First-principles data

Calculations on Ba2SrZr2PbO9 (P-3m1) with HSE06 yield a calculated density of 6.707 g/cm^3, an average distance from each atom to its closest neighbor of 2.256 Å, a unit cell dimension a of 5.931 Å, a unit cell dimension c of 7.281 Å, a mean Ba–neighbor distance (12 nearest neighbors) of 2.977 Å and a mean Sr–neighbor distance (12 nearest neighbors) of 2.950 Å. Calculations on the (110) surface of MgPd2Cu (Fm-3m) (10.7 Å film) with r²SCAN+SOC (remark: doubtful: it includes the strain energy of another functional's geometry) yield a surface energy per unit area of 1.4 J m⁻². Calculations on a two-dimensional (2D) nanosheet of tin sesquioxide (Sn2O3) (R-3) (2-layer-thick film) with r²SCAN+rVV10 yield a conduction band minimum below the vacuum level of 2.6 eV. With TM, we obtain for antimony on the phosphorus site (next to 3 Mo and 3 Ta) in TaWMo2P4 (P3m1) (1 of 16 replaced) a density of states within about 0.4 eV of the Fermi energy of 0.417 states/eV per atom. Calculations on neutral carbon at an interstitial site in AlB2-type uranium diboride (periodic cell with 36 atoms) with PBEsol yield a density of states within about 0.4 eV of the Fermi energy of 0.968 states/eV per atom. With r²SCAN, we obtain for the (11-20) surface of CdZn3S4 (R3m) (3.9 Å film) a conduction band minimum below the vacuum level of 3.3 eV. With AM05, we obtain for Mn substituting for Rh in InRhF6 (R-3) (1 in 4) a substitution energy of -3.2 eV. With r²SCAN+rVV10, we obtain for a two-dimensional (2D) nanosheet of hafnium disulfide (HfS2) (R-3m) (2-layer-thick film) a conduction band minimum below the vacuum level of 5.2 eV. Calculations on a neutral vacancy on the oxygen sublattice in BaLaAl2O6 (Fm-3m) (40-atom cell, μ_i = μ_i(pure element)) with PBEsol yield an E_form of 0.4 eV. With HSE06, we obtain for Pt5CdSi (P4/mmm) a density of states within about 0.4 eV of the Fermi energy of 0.484 states/eV per atom. With r²SCAN+rVV10, we obtain for As substituting for Sn in Ca2Pd4SnSi3 (P-4m2) (1 in 4) a substitution energy of 0.0 eV. With r²SCAN, we obtain for V3Mo3Si2 (R32) a density of states within about 0.4 eV of the Fermi energy of 0.465 states/eV per atom. Calculations on PdP2S6 (C2) with rVV10 yield a lowest Γ-point phonon frequency excluding acoustic modes (imaginary reported as negative) of 92.65 cm-1. Calculations on neutral hydrogen at an interstitial site in ZrTiTa2Si8 (Amm2) (periodic cell with 36 atoms) with PBEsol (remark: doubtful: it relaxed to a cell whose proportions differ from the given one's by over 8%) yield a density of states within about 0.4 eV of the Fermi energy of 0.424 states/eV per atom. Calculations on chlorine on the oxygen site in lanthanum vanadate (LaVO4) (I4_1/a) (x_Cl = 12.5%) with PBEsol yield a total spin magnetic moment of the cell of 1 Bohr magnetons and a max. atomic spin moment m_s of 0.655 Bohr magnetons. With PET-MAD-S 1.6+D3(BJ) (machine-learned potential), we obtain for tin on the aluminum site (site 2 of 3) in Ga5Al3AsSb7 (Pmm2) (1 of 6 replaced) a substitution energy of 0.6 eV. With PBEsol, we obtain for Ga substituting for Zn (14-fold site) in HfRh4NiZn2 (P4/mmm) (1 in 8) a density of states within about 0.4 eV of the Fermi energy of 0.712 states/eV per atom, a spin polarization around the Fermi energy of -29.64 %, a total spin magnetic moment of the cell of 7.056 Bohr magnetons and a max. atomic spin moment m_s of 0.846 Bohr magnetons. With HSE06, we obtain for ErFe2Si2 (I4/mmm) a net magnetic moment μ of 1.0 Bohr magnetons per atom. With HSE06, we obtain for a neutral vacancy on the manganese sublattice in MnNi2Al4 (R-3m) (28-atom cell, μ_i = μ_i(pure element)) (remark: doubtful: it includes the strain energy of another functional's geometry) an E_form of 0.3 eV. Calculations on a neutral vacancy on the gallium sublattice (site 2 of 6) in Ga6Al2As3Sb5 (Pm) (32-atom cell, μ_i = μ_i(pure element)) with LDA (remark: doubtful: it includes the strain energy of another functional's geometry) yield an E_form of 2.3 eV. Calculations on La6AgAu3 (Amm2) with BEEF-vdW yield an average volume per atom of 30 Å³/atom. With r²SCAN, we obtain for NbRhP (Pnma) a computed VBM–CBM gap of 0.0 eV. In the lab, NbRhP (Pnma) shows a band gap of 0 eV (C37 (Co2Si type), a metal, no gap). With PBEsol, we obtain for iridium on the platinum site in HfPtSi (Pnma) (1 of 8 replaced) a substitution energy of 0.1 eV. Calculations on a (010)-oriented BaAg2VS4 surface (I222) (7.0-Å-thick slab) with EV93 yield a max. atomic spin moment m_s of 0.981 Bohr magnetons. Calculations on a (110)-oriented HgTl surface (Pm-3m) (13.3-Å-thick slab) with HSE06 (remark: doubtful: it includes the strain energy of another functional's geometry) yield a surface energy per unit area of 0.2 J m⁻². With PBEsol, we obtain for a neutral tellurium-on-palladium antisite defect (site 4 of 4) in Pd9Ni2Te (P4/mmm) (periodic cell with 24 atoms) (remark: doubtful) a total spin magnetic moment of the cell of 3.492 Bohr magnetons. Calculations on a neutral N vacancy (site 4 of 8) in In3GaAl4N8 (P3m1) (48-atom cell) with r²SCAN+rVV10 yield a total spin magnetic moment of the cell of 1 Bohr magnetons and a max. atomic spin moment m_s of 0.066 Bohr magnetons. With r²SCAN, we obtain for a (100)-oriented SrCo2GeN surface (Cmcm) (5.8-Å-thick slab) an average distance from each atom to its closest neighbor of 2.034 Å, a z_max − z_min of the slab's atomic positions of 4.021 Å and a minimum atomic pair distance r_min of 1.673 Å. With LDA, we obtain for Rb2ZnGeSe4 (I-42m) a computed max. energy gap near E_F of 1.798 eV and a computed ε(lowest unoccupied) − ε(highest occupied) of 1.798 eV. With r²SCAN+D3(BJ)-ATM, we obtain for a two-dimensional (2D) nanosheet of GaBNP (C2/m) (2-layer-thick film) a cleavage energy of 0.4 J m⁻². With r²SCAN, we obtain for the (11-20) surface of Sc2CSe (R3m) (5.6 Å film) a surface energy per unit area of 0.8 J m⁻². With MS0, we obtain for ZrMoWO8 (Cc) a computed VBM–CBM gap of 3.4 eV.